First-principles data

formula  space group  case  functional  remark  result
cobalt disilicide  Fm3̄m, No. 225  Si-site Rh  PBEsol + defect scattering theory  not checked against measurements  Δρ0/c in the dilute limit 27.3 μΩ cm per at.%
nickel monosilicide  Pnma, No. 62  Ni-site Cu  LAK + defect scattering theory  not checked against measurements  orientationally averaged specific residual resistivity (dilute limit) 2.13 μΩ cm per at.%
titanium disilicide  Cmcm, No. 63  off-center O on the Ti site  r²SCAN + defect scattering theory  not checked against measurements  orientationally averaged specific residual resistivity (dilute limit) 121 μΩ cm per at.%; a-axis residual resistivity per atomic percent in the dilute limit 86.1 μΩ cm per at.%; dilute-limit defect resistivity per at.% for current along b 209 μΩ cm per at.%; residual resistivity increase per at.% of defects along [001], dilute limit 69.0 μΩ cm per at.%